First-principles data

r²SCAN+D3(BJ) gives Ge2H6Zn [P21/c] a density of 3.020 g/cc, a nearest-neighbor distance averaged over all atoms of 1.631 angstrom, a unit cell dimension a of 4.532 angstrom, a unit-cell edge length b of 7.529 angstrom, a lattice parameter c of 8.082 angstrom and a cell angle beta (conventional cell) of 120.2 deg.
DFT (PBEsol) gives cubic Li7Zn [No. 225] a density of 1.328 g/cc, a nearest-neighbor distance averaged over all atoms of 2.932 angstrom, a unit cell dimension a of 8.292 angstrom and a Li-site bond length averaged over the 12 nearest neighbours of 2.932 angstrom.